Calculated properties

LDA on r2SCAN+rVV10 geometries gives a shorted metal-ferroelectric-metal structure of Pca2_1 Hf₀.₅Zr₀.₅O₂(001) with O-terminated RuO₂(100) as top and bottom electrodes (8 cation planes thick, ordered alloy, rutile RuO2 strained to fit the film, abrupt single-domain model, polarization counted from cubic fluorite) (remark: the same calculation in r2SCAN+rVV10 missed its lab check; sensitive to spin; includes any change in the interface's bonding) a change in the electron barrier on polarization switching (pointing away from the electrode minus toward it) of 1.46 eV. PBEsol on r2SCAN+rVV10 geometries predicts that the Pd(001)/P4mm-KNbO₃(001)/Pd(001) junction in short circuit (17 cation planes thick, ending in NbO2, fcc Pd strained to fit the film, abrupt single-domain model) (remark: the same calculation in r2SCAN+rVV10 missed its lab check; sensitive to the k-mesh; carriers spilled into the film in r2SCAN+rVV10, so barriers and fields reflect a pinned band edge, not the interface; includes any change in the interface's bonding) has a change in the electron barrier on polarization switching (pointing away from the electrode minus toward it) of 0.34 eV. r2SCAN+rVV10 predicts that tetragonal (P4mm) PbTiO₃(001) sandwiched between SrO-terminated SrRuO₃(001) electrodes under short-circuit conditions (17 cation planes thick, ending in TiO2, cubic perovskite SrRuO3 strained to fit the film, abrupt single-domain model, with Zr in place of all the outermost cations at its top interface, at the bottom electrode) (remark: this method missed its lab check; sensitive to spin; a band edge is near the Fermi level in r2SCAN+rVV10, so carriers may spill into the film; carriers spilled into the film in r2SCAN+rVV10, so barriers and fields reflect a pinned band edge, not the interface; includes any change in the interface's bonding) has a change in the electron barrier on polarization switching (pointing away from the electrode minus toward it) of 2.14 eV, a change in the electron barrier on polarization switching (pointing away from the electrode minus toward it, scaled to a thick film) of 3.13 eV and an effective screening length of 0.151 Å. r2SCAN+rVV10 predicts that a shorted metal-ferroelectric-metal structure of Pca2_1 Hf₀.₅Zr₀.₅O₂(001) with Ti-terminated TiN(111) as top and bottom electrodes (8 cation planes thick, ordered alloy, rock-salt TiN strained to fit the film, abrupt single-domain model, polarization counted from cubic fluorite, with Ti in place of all the outermost cations at its top interface, at the top electrode) (remark: this method missed its lab check; sensitive to spin; includes any change in the interface's bonding) has a change in the electron barrier on polarization switching (pointing away from the electrode minus toward it) of 0.65 eV, a change in the electron barrier on polarization switching (pointing away from the electrode minus toward it, scaled to a thick film) of 0.76 eV and an effective screening length of 0.061 Å. r2SCAN+rVV10 predicts that a shorted capacitor of wurtzite GaN (0001) between Pt(111) electrodes (8 cation planes thick, fcc Pt strained to fit the film, abrupt single-domain model) (remark: this method missed its lab check; includes any change in the interface's bonding) has a change in the electron barrier on polarization switching (pointing away from the electrode minus toward it) of -0.11 eV, a change in the electron barrier on polarization switching (pointing away from the electrode minus toward it, scaled to a thick film) of -0.11 eV and an effective screening length of -0.004 Å. LDA on r2SCAN+rVV10 geometries gives a shorted capacitor of tetragonal (P4mm) PbTiO3 (001) between V(001) electrodes (17 cation planes thick, ending in TiO2, bcc V strained to fit the film, abrupt single-domain model) (remark: the same calculation in r2SCAN+rVV10 missed its lab check; the electrode is strained by up to 7.9%; sensitive to the k-mesh; carriers spilled into the film in r2SCAN+rVV10, so barriers and fields reflect a pinned band edge, not the interface; includes any change in the interface's bonding) a change in the electron barrier on polarization switching (pointing away from the electrode minus toward it) of 0.31 eV. spin-polarized r2SCAN+rVV10 on geometries relaxed without spin predicts that a shorted capacitor of wurtzite Al0.67Sc0.33N (0001) between N-ended VN(111) electrodes (8 cation planes thick, ordered alloy with zigzag chains of the rarer cation, rock-salt VN strained to fit the film, abrupt single-domain model) (remark: the same calculation in r2SCAN+rVV10 missed its lab check; an electrode reconstructed; sensitive to spin; includes any change in the interface's bonding) has a change in the electron barrier on polarization switching (pointing away from the electrode minus toward it) of -0.02 eV. RPBE on r2SCAN+rVV10 geometries predicts that (0001)-oriented wurtzite Al₀.₆₇Sc₀.₃₃N between shorted (111)-oriented platinum electrodes (8 cation planes thick, ordered alloy with zigzag chains of the rarer cation, fcc Pt strained to fit the film, abrupt single-domain model, with Si in place of all the outermost cations at its top interface, at the top electrode) (remark: the same calculation in r2SCAN+rVV10 missed its lab check; an electrode reconstructed; includes any change in the interface's bonding) has a change in the electron barrier on polarization switching (pointing away from the electrode minus toward it) of -0.64 eV.